ZrOsSi (Pnma), holes; r2SCAN+SOC (remark: The undoped crystal's own electrons and holes change the coefficient by 10 μV/K or more up to 10²⁰ per cm³ at 300 K, up to 10²¹ at 600 K and up to 10²¹ at 900 K, and the second set's often at heavier doping and lower temperature too. Those values, of which some even have their sign reversed, hang on the overlap, and on giving electrons and holes the same relaxation time. HSE06 gives these bands a gap of 0.02 eV); S (600 K, doping 1e+18 cm⁻³): -10 uV/K; S (600 K, doping 1e+19 cm⁻³): -9 uV/K; S (600 K, doping 1e+20 cm⁻³): 3 uV/K; S (600 K, doping 1e+21 cm⁻³): 71 uV/K
Ba₄HfTi₃O₁₂ (I4mm), mobile electrons; HSE06+SOC; S (600 K, doping 1e+18 cm⁻³): -616 uV/K; S (600 K, doping 1e+19 cm⁻³): -419 uV/K; S (600 K, doping 1e+20 cm⁻³): -233 uV/K; S (600 K, doping 1e+21 cm⁻³): -109 uV/K
AgNO₃ (R3m), mobile electrons; r2SCAN+SOC; S (600 K, doping 1e+18 cm⁻³): -609 uV/K; S (600 K, doping 1e+19 cm⁻³): -412 uV/K; S (600 K, doping 1e+20 cm⁻³): -222 uV/K; S (600 K, doping 1e+21 cm⁻³): -80 uV/K
Ag₂IF·H₂O (P2₁), mobile electrons; HSE06+SOC; S (600 K, doping 1e+18 cm⁻³): -424 uV/K; S (600 K, doping 1e+19 cm⁻³): -232 uV/K; S (600 K, doping 1e+20 cm⁻³): -82 uV/K
CaYCuTe2Se (Cmcm), electrons; r2SCAN+SOC (remark: The undoped crystal's own electrons and holes change the coefficient by 10 μV/K or more up to 10¹⁸ per cm³ at 900 K, and the second set's often at heavier doping and lower temperature too. Those values hang on the gap, and on giving electrons and holes the same relaxation time. r2SCAN usually makes a gap too narrow. HSE06 gives these bands a gap of 1.01 eV); S (600 K, doping 1e+18 cm⁻³): -526 uV/K; S (600 K, doping 1e+19 cm⁻³): -333 uV/K; S (600 K, doping 1e+20 cm⁻³): -151 uV/K; S (600 K, doping 1e+21 cm⁻³): -48 uV/K
ErCl3 (C2/m), electrons; r2SCAN+SOC; S (600 K, doping 1e+18 cm⁻³): -720 uV/K; S (600 K, doping 1e+19 cm⁻³): -522 uV/K; S (600 K, doping 1e+20 cm⁻³): -327 uV/K; S (600 K, doping 1e+21 cm⁻³): -145 uV/K
Cu2HgSiSe3S (Cm), electrons; HSE06+SOC; S (600 K, doping 1e+18 cm⁻³): -341 uV/K; S (600 K, doping 1e+19 cm⁻³): -163 uV/K; S (600 K, doping 1e+20 cm⁻³): -77 uV/K
Rb₂LiAsO₄ (Cmc2₁), mobile electrons; HSE06+SOC; S (600 K, doping 1e+18 cm⁻³): -481 uV/K; S (600 K, doping 1e+19 cm⁻³): -286 uV/K; S (600 K, doping 1e+20 cm⁻³): -115 uV/K
MgTiRhAl (F-43m), holes; HSE06+SOC; S (600 K, doping 1e+18 cm⁻³): 832 uV/K; S (600 K, doping 1e+19 cm⁻³): 635 uV/K; S (600 K, doping 1e+20 cm⁻³): 437 uV/K; S (600 K, doping 1e+21 cm⁻³): 243 uV/K
Bi(BF4)3 (P63/m), electrons; r2SCAN+SOC (remark: The electrons are so heavy that they may hop rather than move in bands, which the calculation assumes); S (600 K, doping 1e+18 cm⁻³): -785 uV/K; S (600 K, doping 1e+19 cm⁻³): -587 uV/K; S (600 K, doping 1e+20 cm⁻³): -388 uV/K; S (600 K, doping 1e+21 cm⁻³): -181 uV/K
SrAgSF (P4/nmm), mobile electrons; HSE06+SOC; S (600 K, doping 1e+18 cm⁻³): -461 uV/K; S (600 K, doping 1e+19 cm⁻³): -267 uV/K; S (600 K, doping 1e+20 cm⁻³): -104 uV/K
zinc-blende BeSe (F-43m), electrons; r2SCAN+SOC; S (600 K, doping 1e+18 cm⁻³): -558 uV/K; S (600 K, doping 1e+19 cm⁻³): -361 uV/K; S (600 K, doping 1e+20 cm⁻³): -176 uV/K; S (600 K, doping 1e+21 cm⁻³): -52 uV/K
alpha-ThCl₄, hole-type charge carriers; r2SCAN+SOC; S (600 K, doping 1e+18 cm⁻³): 608 uV/K; S (600 K, doping 1e+19 cm⁻³): 411 uV/K; S (600 K, doping 1e+20 cm⁻³): 225 uV/K; S (600 K, doping 1e+21 cm⁻³): 102 uV/K
scheelite-type ScVO₄ (I4₁/a), mobile electrons; HSE06+SOC; S (600 K, doping 1e+18 cm⁻³): -840 uV/K; S (600 K, doping 1e+19 cm⁻³): -641 uV/K; S (600 K, doping 1e+20 cm⁻³): -443 uV/K; S (600 K, doping 1e+21 cm⁻³): -248 uV/K
LiH₄IO₆·H₂O (P-1), hole-type charge carriers; HSE06+SOC; S (600 K, doping 1e+18 cm⁻³): 756 uV/K; S (600 K, doping 1e+19 cm⁻³): 557 uV/K; S (600 K, doping 1e+20 cm⁻³): 360 uV/K; S (600 K, doping 1e+21 cm⁻³): 166 uV/K
In₂S₃ (R-3c), hole-type charge carriers; r2SCAN+SOC (remark: The undoped crystal's own electrons and holes change the coefficient by 10 μV/K or more up to 10¹⁸ per cm³ at 900 K, and the second set's often at heavier doping and lower temperature too. Those values hang on the gap, and on giving electrons and holes the same relaxation time. r2SCAN usually makes a gap too narrow. HSE06 gives these bands a gap of 1.40 eV); S (600 K, doping 1e+18 cm⁻³): 738 uV/K; S (600 K, doping 1e+19 cm⁻³): 540 uV/K; S (600 K, doping 1e+20 cm⁻³): 343 uV/K; S (600 K, doping 1e+21 cm⁻³): 166 uV/K
WH (P6₃/mmc), hole-type charge carriers; r2SCAN+SOC (remark: The undoped crystal's own electrons and holes change the coefficient by 10 μV/K or more up to 10²¹ per cm³ at 300 K, up to 10²¹ at 600 K and up to 10²¹ at 900 K, and the second set's often at heavier doping and lower temperature too. Those values hang on the overlap, and on giving electrons and holes the same relaxation time. r2SCAN can close a real gap); S (600 K, doping 1e+18 cm⁻³): 2 uV/K; S (600 K, doping 1e+19 cm⁻³): 2 uV/K; S (600 K, doping 1e+20 cm⁻³): 2 uV/K; S (600 K, doping 1e+21 cm⁻³): 5 uV/K
SrSnTe2 (P4/mmm), electrons; r2SCAN+SOC (remark: The undoped crystal's own electrons and holes change the coefficient by 10 μV/K or more up to 10¹⁸ per cm³ at 600 K and up to 10¹⁹ at 900 K, and the second set's often at heavier doping and lower temperature too. Those values hang on the gap, and on giving electrons and holes the same relaxation time. r2SCAN usually makes a gap too narrow. HSE06 gives these bands a gap of 0.50 eV); S (600 K, doping 1e+18 cm⁻³): -348 uV/K; S (600 K, doping 1e+19 cm⁻³): -245 uV/K; S (600 K, doping 1e+20 cm⁻³): -147 uV/K; S (600 K, doping 1e+21 cm⁻³): -89 uV/K
Ca₄MgS₅ (Immm), hole-type charge carriers; r2SCAN+SOC; S (600 K, doping 1e+18 cm⁻³): 646 uV/K; S (600 K, doping 1e+19 cm⁻³): 449 uV/K; S (600 K, doping 1e+20 cm⁻³): 259 uV/K; S (600 K, doping 1e+21 cm⁻³): 102 uV/K
BaLaCuS₃ (Pnma), hole-type charge carriers; r2SCAN+SOC (remark: The undoped crystal's own electrons and holes change the coefficient by 10 μV/K or more up to 10¹⁸ per cm³ at 900 K, and the second set's often at heavier doping and lower temperature too. Those values hang on the gap, and on giving electrons and holes the same relaxation time. r2SCAN usually makes a gap too narrow. HSE06 gives these bands a gap of 1.92 eV); S (600 K, doping 1e+18 cm⁻³): 739 uV/K; S (600 K, doping 1e+19 cm⁻³): 541 uV/K; S (600 K, doping 1e+20 cm⁻³): 349 uV/K; S (600 K, doping 1e+21 cm⁻³): 182 uV/K
Ba₂ZnSb₂ (Ibam), hole-type charge carriers; r2SCAN+SOC (remark: The undoped crystal's own electrons and holes change the coefficient by 10 μV/K or more up to 10¹⁹ per cm³ at 600 K and up to 10¹⁹ at 900 K, and the second set's often at heavier doping and lower temperature too. Those values hang on the gap, and on giving electrons and holes the same relaxation time. r2SCAN usually makes a gap too narrow. HSE06 gives these bands a gap of 0.58 eV); S (600 K, doping 1e+18 cm⁻³): 219 uV/K; S (600 K, doping 1e+19 cm⁻³): 356 uV/K; S (600 K, doping 1e+20 cm⁻³): 192 uV/K; S (600 K, doping 1e+21 cm⁻³): 74 uV/K
Mg₂Sn₃O₈ (P6₃mc), hole-type charge carriers; r2SCAN+SOC (remark: The holes are so heavy that they may hop rather than move in bands, which the calculation assumes); S (600 K, doping 1e+18 cm⁻³): 847 uV/K; S (600 K, doping 1e+19 cm⁻³): 649 uV/K; S (600 K, doping 1e+20 cm⁻³): 451 uV/K; S (600 K, doping 1e+21 cm⁻³): 254 uV/K
Al₂SbAs (P-4m2), hole-type charge carriers; r2SCAN+SOC (remark: The undoped crystal's own electrons and holes change the coefficient by 10 μV/K or more up to 10¹⁸ per cm³ at 900 K, and the second set's often at heavier doping and lower temperature too. Those values hang on the gap, and on giving electrons and holes the same relaxation time. r2SCAN usually makes a gap too narrow. HSE06 gives these bands a gap of 1.14 eV); S (600 K, doping 1e+18 cm⁻³): 534 uV/K; S (600 K, doping 1e+19 cm⁻³): 343 uV/K; S (600 K, doping 1e+20 cm⁻³): 184 uV/K; S (600 K, doping 1e+21 cm⁻³): 77 uV/K
monoclinic Bi₂O₃, hole-type charge carriers; r2SCAN+SOC; S (600 K, doping 1e+18 cm⁻³): 694 uV/K; S (600 K, doping 1e+19 cm⁻³): 496 uV/K; S (600 K, doping 1e+20 cm⁻³): 303 uV/K; S (600 K, doping 1e+21 cm⁻³): 140 uV/K
C₂H₉NO₆P₂ (P-1), mobile electrons; HSE06+SOC; S (600 K, doping 1e+18 cm⁻³): -548 uV/K; S (600 K, doping 1e+19 cm⁻³): -352 uV/K; S (600 K, doping 1e+20 cm⁻³): -166 uV/K; S (600 K, doping 1e+21 cm⁻³): -42 uV/K
Sr2NbN3 (C2/c), holes; HSE06+SOC; S (600 K, doping 1e+18 cm⁻³): 741 uV/K; S (600 K, doping 1e+19 cm⁻³): 543 uV/K; S (600 K, doping 1e+20 cm⁻³): 346 uV/K; S (600 K, doping 1e+21 cm⁻³): 158 uV/K
AlPS4 (P-42c), electrons; r2SCAN+SOC; S (600 K, doping 1e+18 cm⁻³): -621 uV/K; S (600 K, doping 1e+19 cm⁻³): -423 uV/K; S (600 K, doping 1e+20 cm⁻³): -232 uV/K; S (600 K, doping 1e+21 cm⁻³): -80 uV/K
In₂TeS₅ (P1), hole-type charge carriers; r2SCAN+SOC; S (600 K, doping 1e+18 cm⁻³): 773 uV/K; S (600 K, doping 1e+19 cm⁻³): 575 uV/K; S (600 K, doping 1e+20 cm⁻³): 376 uV/K; S (600 K, doping 1e+21 cm⁻³): 178 uV/K
TiRuSi (Pnma), electrons; r2SCAN+SOC (remark: The undoped crystal's own electrons and holes change the coefficient by 10 μV/K or more up to 10²¹ per cm³ at 300 K, up to 10²¹ at 600 K and up to 10²¹ at 900 K, and the second set's often at heavier doping and lower temperature too. Those values hang on the overlap, and on giving electrons and holes the same relaxation time. HSE06 gives these bands no gap); S (600 K, doping 1e+18 cm⁻³): -30 uV/K; S (600 K, doping 1e+19 cm⁻³): -30 uV/K; S (600 K, doping 1e+20 cm⁻³): -34 uV/K; S (600 K, doping 1e+21 cm⁻³): -55 uV/K
Sr₃MgPdO₆ (R-3c), mobile electrons; r2SCAN+SOC (remark: The electrons are so heavy that they may hop rather than move in bands, which the calculation assumes); S (600 K, doping 1e+18 cm⁻³): -873 uV/K; S (600 K, doping 1e+19 cm⁻³): -674 uV/K; S (600 K, doping 1e+20 cm⁻³): -476 uV/K; S (600 K, doping 1e+21 cm⁻³): -276 uV/K
BaCaMgSbP (Cmc2₁), mobile electrons; r2SCAN+SOC (remark: The undoped crystal's own electrons and holes change the coefficient by 10 μV/K or more up to 10¹⁸ per cm³ at 900 K, and the second set's often at heavier doping and lower temperature too. Those values hang on the gap, and on giving electrons and holes the same relaxation time. r2SCAN usually makes a gap too narrow. HSE06 gives these bands a gap of 1.19 eV); S (600 K, doping 1e+18 cm⁻³): -498 uV/K; S (600 K, doping 1e+19 cm⁻³): -303 uV/K; S (600 K, doping 1e+20 cm⁻³): -130 uV/K; S (600 K, doping 1e+21 cm⁻³): -40 uV/K
RbNdTa2O7 (P4/mmm), holes; r2SCAN+SOC; S (600 K, doping 1e+18 cm⁻³): 778 uV/K; S (600 K, doping 1e+19 cm⁻³): 580 uV/K; S (600 K, doping 1e+20 cm⁻³): 382 uV/K; S (600 K, doping 1e+21 cm⁻³): 196 uV/K